compound  space group  method  remark  energy of mixing ΔE<sub>mix</sub> (reference states: HfZrSi<sub>2</sub>O<sub>8</sub> and TiZrSi<sub>2</sub>O<sub>8</sub>, both in space group I-4) [meV atom⁻¹]
Zr<sub>2</sub>TiHfSi<sub>4</sub>O<sub>16</sub>  #5  HSEsol  doubtful: it includes the strain energy of another functional's geometry  4.304